Within r²SCAN+D3(BJ), WMoS3Te in P3m1 (on the lattice of WVS3Te) (remark: without LO-TO splitting) is found to have a highest optical phonon frequency at Γ of 454 cm⁻¹.

Cu2AlGaS4 in I-4 was studied in HSE06 (remark: without LO-TO splitting), where its highest optical phonon frequency at Γ equals 438 cm⁻¹.

Within PBEsol, Cu3Au-type MnNi3 (-0.8% biaxial strain in the (001) plane) (remark: without LO-TO splitting) is found to have a highest optical phonon frequency at Γ of 307 cm⁻¹.

Ba2SrAl2As4 in C2/m was studied in PBEsol (remark: without LO-TO splitting), where its highest optical phonon frequency at Γ equals 364 cm⁻¹.